amorphous Se0.41Ge0.3Si0.16S0.13 by r²SCAN+rVV10 (remark: a learned potential made the glass) => density 3.905 g/cc, modulus of elasticity 25.6 GPa, mean coordination number (MCN) 2.91, mean bond distance 2.402 Å, energy of formation from the elements -0.252 eV atom⁻¹